Calculated properties

BP in #156, O_P (site 1 of 2), substituted fraction x = 1/18 | DFT (r2SCAN) | computed largest energy gap near the Fermi level 0.735 eV | computed electronic gap between occupied and empty levels 0.000 eV [measured: undoped BP (adamantine, F-43m): band gap = 2.0 eV (300 K)]